Computed values

Calculations on orthorhombic F6 Na2 Th1 in Immm with r2SCAN yield a formation enthalpy of -3.81 eV/atom. Calculations on orthorhombic Al1 Ga1 Pt1 in Cmce with r2SCAN yield a formation enthalpy of -0.77 eV/atom. With r²SCAN+U, we obtain for Li2VF4 in Cmmm a formation enthalpy of -3.00 eV/atom. With r2SCAN, we obtain for W2Ni2BeB in Pmn21 a formation enthalpy of -0.29 eV/atom.